monoclinic Ca4IrAg [No. 15]
functional: r²SCAN
electric field gradient Vzz at Ag: 3.17 ×10²¹ V/m²
EFG asymmetry parameter η at the Ag site: 0.74

TlLuSiS4 [P212121]
functional: r²SCAN
electric field gradient Vzz at Si: -1.03 ×10²¹ V/m²
EFG asymmetry parameter η at the Si site: 0.68

rhombohedral Sc4Rh2PdZn [No. 166]
functional: r²SCAN
electric field gradient Vzz at Rh: -0.61 ×10²¹ V/m²
EFG asymmetry parameter η at the Rh site: 0.00
electric field gradient Vzz at Pd: -0.20 ×10²¹ V/m²
EFG asymmetry parameter η at the Pd site: 0.00
magnitude of CQ(Pd): 3.16 MHz
maximum palladium nuclear quadrupole resonance (NQR) frequency: 0.948 MHz

orthorhombic Ti4Co3Zn [No. 47]
functional: r²SCAN
electric field gradient Vzz at Zn: -0.21 ×10²¹ V/m²
EFG asymmetry parameter η at the Zn site: 0.93
magnitude of CQ(Zn): 0.617 MHz
maximum zinc nuclear quadrupole resonance (NQR) frequency: 0.165 MHz

BaPd3Au2 [P6/mmm]
functional: r²SCAN
electric field gradient Vzz at Ba: 9.95 ×10²¹ V/m²
EFG asymmetry parameter η at the Ba site: 0.00
magnitude of CQ(Ba): 56.8 MHz
maximum barium nuclear quadrupole resonance (NQR) frequency: 28.4 MHz
electric field gradient Vzz at Pd: 7.12 ×10²¹ V/m²
EFG asymmetry parameter η at the Pd site: 0.86

tetragonal CsCd4As3 [No. 123]
functional: r2SCAN+rVV10
electric field gradient Vzz at Cs: -0.21 ×10²¹ V/m²
EFG asymmetry parameter η at the Cs site: 0.00
magnitude of CQ(Cs): 0.017 MHz
maximum cesium nuclear quadrupole resonance (NQR) frequency: 0.004 MHz
electric field gradient Vzz at Cd: -9.19 ×10²¹ V/m²
EFG asymmetry parameter η at the Cd site: 0.54

triclinic Nb2V5Mo4 [No. 2]
functional: r²SCAN
electric field gradient Vzz at Nb: -3.88 ×10²¹ V/m²
EFG asymmetry parameter η at the Nb site: 0.74
magnitude of CQ(Nb): 30.0 MHz
maximum niobium nuclear quadrupole resonance (NQR) frequency: 4.77 MHz

monoclinic ZrTi2Ni4As4 [No. 6]
functional: r²SCAN
electric field gradient Vzz at Zr: -5.53 ×10²¹ V/m²
EFG asymmetry parameter η at the Zr site: 0.95
magnitude of CQ(Zr): 23.5 MHz
maximum zirconium nuclear quadrupole resonance (NQR) frequency: 6.28 MHz

tetragonal Mg2IrPd [No. 123]
functional: r²SCAN
electric field gradient Vzz at Mg: 0.25 ×10²¹ V/m²
EFG asymmetry parameter η at the Mg site: 0.00
magnitude of CQ(Mg): 1.21 MHz
maximum magnesium nuclear quadrupole resonance (NQR) frequency: 0.363 MHz
electric field gradient Vzz at Pd: -4.01 ×10²¹ V/m²
EFG asymmetry parameter η at the Pd site: 0.00

cubic Th2Rh6B [No. 225]
functional: r²SCAN
electric field gradient Vzz at Th: 0.00 ×10²¹ V/m²
electric field gradient Vzz at Rh: -5.98 ×10²¹ V/m²
EFG asymmetry parameter η at the Rh site: 0.00
electric field gradient Vzz at B: 0.00 ×10²¹ V/m²

orthorhombic CrNiIr2 [No. 47]
functional: r²SCAN
electric field gradient Vzz at Cr: -3.07 ×10²¹ V/m²
EFG asymmetry parameter η at the Cr site: 0.75
magnitude of CQ(Cr): 11.1 MHz
maximum chromium nuclear quadrupole resonance (NQR) frequency: 6.06 MHz
electric field gradient Vzz at Ni: 2.48 ×10²¹ V/m²
EFG asymmetry parameter η at the Ni site: 0.22

monoclinic La2PtGe6 [No. 12]
functional: r²SCAN
electric field gradient Vzz at La: -7.11 ×10²¹ V/m²
EFG asymmetry parameter η at the La site: 0.49
magnitude of CQ(La): 35.4 MHz
maximum lanthanum nuclear quadrupole resonance (NQR) frequency: 7.40 MHz

orthorhombic InBi3 [No. 21]
functional: r2SCAN+rVV10
electric field gradient Vzz at In: 3.17 ×10²¹ V/m²
EFG asymmetry parameter η at the In site: 0.64
magnitude of CQ(In): 59.1 MHz
maximum indium nuclear quadrupole resonance (NQR) frequency: 9.52 MHz

tetragonal Na2Zn2O3 [No. 96]
functional: r²SCAN
electric field gradient Vzz at Na: -1.61 ×10²¹ V/m²
EFG asymmetry parameter η at the Na site: 0.27
magnitude of CQ(Na): 4.04 MHz
maximum sodium nuclear quadrupole resonance (NQR) frequency: 2.04 MHz
electric field gradient Vzz at Zn: 6.43 ×10²¹ V/m²
EFG asymmetry parameter η at the Zn site: 0.77

AgCu6VMo5O24 [P1]
functional: r2SCAN+U
electric field gradient Vzz at Ag: 16.4 ×10²¹ V/m²
EFG asymmetry parameter η at the Ag site: 0.08
electric field gradient Vzz at V: -2.21 ×10²¹ V/m²
EFG asymmetry parameter η at the V site: 0.46
magnitude of CQ(V): 2.78 MHz
maximum vanadium nuclear quadrupole resonance (NQR) frequency: 0.583 MHz

orthorhombic Fe14ZnGa [No. 65]
functional: r²SCAN
electric field gradient Vzz at Zn: 3.19 ×10²¹ V/m²
EFG asymmetry parameter η at the Zn site: 0.16
magnitude of CQ(Zn): 9.41 MHz
maximum zinc nuclear quadrupole resonance (NQR) frequency: 2.81 MHz
electric field gradient Vzz at Ga: 2.30 ×10²¹ V/m²
EFG asymmetry parameter η at the Ga site: 0.58